compound	case	functional	remark	E$_B$(C 1s) (adsorbate-free surface E$_{vac}$ = 0, calibrated to one experimental line) [eV]
α-cristobalite SiO$_2$ (101) with silanol number α$_{OH}$ = 4.9 nm⁻² (single silanols)	C atom (in C9H17HfN2O3; bonded to 2 H, N and O) of the adsorbed product of the step O-Hf(C5H5)(NMe2)2* + O3 → O-Hf(C5H5)(NMe2)(NMeCH2-OOOH)* (earlier: HfCp(NMe2)3 binds at O-H and loses NMe2 as HNMe2), 0.61 nm⁻² coverage	PBEsol ΔSCF on r2SCAN+rVV10 geometries	its lab check passed, but had no case like this; the product may have lower forms	292.62